pair of bare W(110) and, as its reference, amorphous SiO2 with 4.1 OH/nm², initial uptake of WCl5 after the inhibitor acetic acid (100 Pa; a full layer wherever it stays), precursor at 10 Pa | transition-state theory on r²SCAN+rVV10 (no better than guessing on published processes) (remark: this method missed its lab check on sticking probabilities; first steps on ideal surfaces, not a film's selectivity; one patch of a glass that a learned potential made; the limits are for a further step that takes 1 s or no time; the slab has a lower form; this approach missed its lab check on selectivity; uptake on W(110) may be too low) | lower limit of log10 of the uptake-rate ratio W(110)/SiO2 at 250 °C -22.2 | upper limit of the common logarithm of the uptake rate on W(110) divided by that on SiO2, 250 °C -14.2